Task: estimate the PET-OMAD-S (machine-learned potential) result for InCuAu2 (#139) (remark: without LO-TO splitting).
Answer: ω_max(Γ) 161 1/cm

Q: What does GGA-PBEsol give for Bi3Ba4LiO12 (#229) (lattice parameters set to LiBa4Ta3O12 values)?
A: The absorption edge at α = 10 μm⁻¹ is 2.780 eV, the reflectivity R(λ = 589 nm) is 18.27 %, the optical constant n at 589 nm is 2.464, the extinction coefficient at 589 nm is 0.244, the optical constant n at 193 nm is 2.546 and the extinction coefficient at 193 nm is 0.863.

Task: estimate the GGA-PBEsol result for BaSr4S5 (#87).
Answer: calculated lowest direct band-gap energy E_dir 2.328 eV

Q: What does PET-OMAD-S (machine-learned potential) give for Sn4HgSe2Te3 (R3m)?
A: The lowest zone-center optical phonon frequency (negative if imaginary) is 32.01 1/cm.